Q: What does DFT (LDA) give for Zn incorporated on the Ni sublattice in La1 Ni1 Si1 [I4$_1$md] (1 in every 10, with -1.5% equibiaxial strain parallel to (001) in the ordered crystal's frame)?
A: The mean density of states in a window of roughly ±0.4 eV centred on E$_F$ is 0.784 states/eV per atom.

Q: What does DFT-PBEsol give for the (10$\bar{1}$0) facet of Hf1 Os2 [P6$_3$/mmc] (13.5 Å thick film)?
A: The mean density of states in a window of roughly ±0.2 eV centred on E$_F$ is 1.137 states/eV per atom.

Q: What does DFT-PBE give for the (100) surface of InGaPAs [Pmn21] (6.2 Å film)?
A: The surface energy γ is 0.60 J/m^2.

Q: What does SevenNet-0 (machine-learned potential) give for the (110) facet of Al2 Co1 Ru1 [P4/mmm] (8.2 Å thick film)?
A: The surface energy γ is 2.31 J/m^2.

Task: estimate the DFT-PBEsol result for the (100) facet of Nb1 Ti1 [Cmmm] (4.8 Å thick film).
Answer: mean distance to the closest neighbouring atom 2.706 Å, extent of the slab's atomic coordinates along the surface normal 2.986 Å and shortest interatomic contact 2.692 Å

Q: What does DFT-PBE give for the (100) surface of TaWN2 [Imm2] (4.4 Å film)?
A: The surface energy γ is 2.55 J/m^2.

Task: estimate the rVV10 result for neutral Si on the Te site in CrSiTe$_3$ (chromium silicon telluride) [R$\bar{3}$] (supercell size: 30 atoms).
Answer: average outward movement of the atoms coordinating the defect site -0.056 Å and maximum host-atom displacement Δr$_{max}$ 0.235 Å

Task: estimate the DFT-PBE result for the (001) facet of K1 Na1 Te1 [Pnma] (4.7 Å thick film).
Answer: electron affinity χ 1.33 eV

Task: estimate the PBE+D3(BJ) result for CsKBi2O6 [Fm-3m].
Answer: mean density of states in a window of roughly ±0.4 eV centred on E$_F$ 0.474 states/eV per atom, Hill-averaged shear modulus G$_H$ 63.24 GPa, polycrystalline Young's modulus (Hill) 148.9 GPa, Γ-point frequency of the computational cell's topmost phonon branch 534.0 cm⁻¹, Poisson's ratio from the Hill-averaged bulk and shear moduli 0.177 and isotropic aggregate V$_P$ 4.857 km s⁻¹

Q: What does PET-OMat-S (machine-learned potential) give for Br substituting for Se in GeSb2Se2Te2 [R-3m] (1 in 8)?
A: The substitution energy is -0.67 eV.

Task: estimate the PBE+D3(BJ) result for Cd incorporated on the Hg sublattice (1-fold site) in Ga2 Hg2 Se3 Te1 [P3m1] (25% Cd doping).
Answer: mean density of states in a window of roughly ±0.4 eV centred on E$_F$ 0.436 states/eV per atom

Q: What does vdW-DF-cx give for the (100) facet of As1 Ga3 P2 [Cmc2$_1$] (5.8 Å thick film)?
A: The IP is 5.41 eV.

Q: What does DFT-PBEsol give for neutral Pt on the Al site in Al1 Mo6 Pt1 [Pm$\bar{3}$] (32-atom cell, μ$_i$ = μ$_i$(pure element))?
A: The defect formation enthalpy ΔH$_f$ is 0.69 eV.

Task: estimate the DFT-PBEsol result for Ca1 Cr4 Mg1 O8 [F$\bar{4}$3m] (remark: not the ground state).
Answer: magnetic moment per atom 0.86 μB per atom

Task: estimate the r2SCAN+D3(BJ) result for WSeS (tungsten sulfoselenide) [C2/m].
Answer: lattice constant a 26.20 Å, b-axis lattice constant 3.231 Å, lattice parameter c 5.585 Å, mass density 8.445 g/cm³, mean distance to the closest neighbouring atom 2.443 Å and cell angle beta (conventional cell) 101.2 °

Q: What does PBE+D3(BJ) give for Hf1 S2 Se2 Ti1 [Pm]?
A: The mean atomic volume is 21.2 Å3/atom.

Q: What does DFT (LDA) give for a neutral native C interstitial in hexagonal graphite (carbon) (supercell size: 36 atoms)?
A: The net magnetic moment of the simulation cell (spin only) is 2 μB and the largest local magnetic moment (spin contribution) is 0.103 μB.

Q: What does DFT-PBEsol give for the (100) surface of TiNiGe [Pnma] (12.2 Å film)?
A: The WF is 2.95 eV.

Q: What does GFN1-xTB (tight binding) give for SiGe [P63mc]?
A: The mean atomic volume is 23.1 Å3/atom.

Q: What does PET-OMat-S (machine-learned potential) give for Al1 Ga3 H12 [R$\bar{3}$m]?
A: The formation enthalpy is 0.16 eV atom⁻¹.

Q: What does HSE06@PBE give for a neutral O vacancy (next to 4 Ga) in alpha-Ga4GeO8 [C2/m] (26-atom cell)?
A: The theoretical maximum gap around the Fermi energy is 2.829 eV and the theoretical HOMO-LUMO energy gap ΔE$_{HL}$ is 2.829 eV.

Q: What does rev-vdW-DF2 give for Cl incorporated on the Te sublattice (site 1 of 6) in Mo1 S2 Te6 W3 [Pm] (8.33% Cl doping) (remark: doubtful: a reported test of magnetic order or of stability may not show what is said of it)?
A: The mean density of states in a window of roughly ±0.4 eV centred on E$_F$ is 0.270 states/eV per atom.

Q: What does DFT-PBE give for the (10$\bar{1}$0) facet of Ga1 In1 N2 [R$\bar{3}$m] (4.5 Å thick film) (remark: doubtful: it includes the strain energy of another functional's geometry)?
A: The surface energy γ is 1.28 J/m^2.

Q: What does DFT-PBE give for the (110) facet of Fe1 Mn1 Ni2 [Pmmm] (8.3 Å thick film)?
A: The surface energy γ is 1.83 J/m^2.